formula, symmetry, case, functional, remark, result, expt.
monoclinic TaAsP, C2/m, "(010) facet, 5.0 Å thick", GGA-PBEsol, -, calculated band gap 0.00 eV, -
tetragonal Cd2ZnS3, I-4m2, "(100) facet, 8.1 Å thick", PBE+D3(BJ), -, EA 4.20 eV, -
wurtzite AlN, P63mc, "(10-10) surface, 10.8 Å film", BLYP, doubtful: it includes the strain energy of another functional's geometry, specific surface energy 2.21 J m⁻², -
CaF2, Fm-3m, "(111) surface, 9.4 Å film", GGA-PBE, -, specific surface energy 0.37 J m⁻², "surface energy = 0.45 J/m² (single crystal, (111) face, low temperature, cleavage)"
InGaSe3, R3c, "Ge substituting for Ga, 12.5% Ge", r²SCAN, -, density of states within about 0.4 eV of the Fermi energy 0.071 states/eV per atom, -
trigonal Ga4In4AsP3Sb4, P3m1, -, GGA-PBE, -, heat of formation -0.19 eV/atom, -
CuGaO2, -, nanosheet, PBE+D3(BJ), -, density of states within about 0.4 eV of the Fermi energy 0.299 states/eV per atom, -
rhombohedral In4PAs3, R3m, "neutral v_As defect (site 3 of 3), 32 atoms per supercell, pure elements as reference", GGA-PBEsol, -, defect formation enthalpy ΔH_f 2.31 eV, -